Simulation summary

bare W(110), C atom (in C2H5S; bonded to 3 H and C) of the adsorbed product of the step EtSH → SEt* + H* (EtSH dissociates at a bond to H), coverage 0.88 per nm² by PBEsol ΔSCF on r2SCAN+rVV10 geometries (remark: its lab check passed, but had no case like this; the product may have lower forms) → BE(C 1s) relative to the Fermi edge with single-line experimental calibration 285.02 eV
B2 ScAl (Pm-3m) by PBEsol (remark: not checked against measurements) → ρ₀λ figure of merit in the constant-mean-free-path approximation 19.9 ×10⁻¹⁶ Ω m²
the gas-phase dissociative electron attachment e⁻ + AsO2Br → AsO2⁻ + Br by PBE0-D3(BJ)//ωB97X-D3(BJ) (remark: not checked against measurements) → 0 K thermochemical threshold energy -1.26 eV
rutile TiO2 with 3 Ga for Ti and 1 interstitial Ga in 16 formula units, lowest arrangement found, stress-free, space group P1, the ideal rutile cell's axes a ≤ b by r2SCAN+rVV10 (remark: this method missed its lab check; the rutile cell can't hold a distortion that may lower it; undoped rutile TiO2 comes out much too soft) → wavenumber of the soft transverse optical phonon polarised along a 223 1/cm, soft TO mode frequency for E ∥ b 198 1/cm, soft TO mode frequency for E ∥ c 265 1/cm, soft-mode fraction of the ionic dielectric constant along a 0.30, relative weight of the soft mode in the phonon part of the permittivity (E ∥ b) 0.16, Δε$_{soft}$/ε$_{ion}$ along c 0.19
surface reaction C$_2$H$_5$_ads → C$_2$H$_4$_ads + H_ads on single-crystal Rh(211) by harmonic transition-state theory on RPBE//rev-vdW-DF2 → log10(k$_1$/s⁻¹), forward step, T = 200 °C 10.9, log10(k$_1$/s⁻¹), forward step, T = 300 °C 11.2, log10(k$_1$/s⁻¹), forward step, T = 400 °C 11.5, base-10 logarithm of the per-site reverse rate constant in s⁻¹ at 300 °C and unit coverages 8.1
a free-standing (001) film of 6 cation layers cut from antipolar orthorhombic (Pbca) Hf0.5Zr0.5O2, indexed on a 10.0 × 5.2 × 5.1 Å cell, Hf and Zr in alternate planes, at -1.5% biaxial strain, bare by r2SCAN+rVV10 (remark: the same calculation in HSE06 missed its lab check; the k-mesh can miss a band edge) → ionisation energy from the bulk band edge (mean of both faces) 7.67 eV
c-BN, nitrogen–boron divacancy ($\mathrm{V_{N}}$–$\mathrm{V_{B}}$), most stable configuration of each charge state by r²SCAN (remark: not checked against measurements) → lowest principal value of the elastic dipole tensor for q = -2, E$_F$ = E$_{VBM}$ (positive = expansive) -0.5 eV, intermediate principal value of the elastic dipole tensor (positive = expansive) for charge state -2, Fermi level at the VBM -0.5 eV, largest elastic dipole eigenvalue at charge -2, Fermi energy at the valence-band maximum (positive if the lattice expands) -0.2 eV
gas-phase dissociative electron attachment e⁻ + tBuNH2 → NHtBu + H⁻, parent molecule: tert-butylamine by CCSD(T)//ωB97X-D3(BJ) (remark: not checked against measurements) → 0 K thermochemical threshold energy 3.55 eV
organosilicate glass (SiCOH) with CH2 as a quarter of its bridges (modelled as Si32C16O48H32), one CO molecule, at one cell's lowest site, centred 2.76 Å from the nearest atom of the undisturbed glass, closest contact O to H 2.49 Å by rev-vdW-DF2 on r2SCAN+rVV10 geometries (remark: not checked against measurements; the glass is a bond-switching model) → solution energy E$_{sol}$ (gas-phase reference, negative = bound) -0.28 eV
glassy Ta$_2$O$_5$, reaction Ta-O + NH3 → Ta-NH2 + H-O of one molecule with one Ta-O bond, at a typical 2.13 Å bond making Ta–O–Ta angles of 98° and 147°, target Ta bonded to 6 O, leaving O to 3 Ta by r2SCAN+rVV10 (remark: not checked against measurements; a learned potential made the glass; the search is unsure in glasses with a metal) → ΔE(free molecule + empty glass → pre-reaction complex) 0.13 eV
isolated neutral Cl–Y diatomic system, positive sign corresponds to δ+ on Y, lowest electronic state obtained by scalar-relativistic r2SCAN → dipole moment at R = 0.5 Å 1.93 D, dipole moment at R = 0.6 Å 2.60 D, dipole moment at R = 0.7 Å 2.25 D, dipole moment at R = 0.8 Å 1.61 D, dipole moment at R = 0.9 Å 1.26 D, dipole moment at R = 1 Å 1.18 D
antiparallel bilayer SnSe$_2$ with AbC AcB stacking, compressed along the stacking direction at 1 GPa, stacking written bottom first, anions in caps by LDA (remark: not checked against measurements) → E$_{VBM}$ − E$_{vac}$ (top side) -5.988 eV, conduction band edge E$_c$ relative to the vacuum level on the upper side -5.486 eV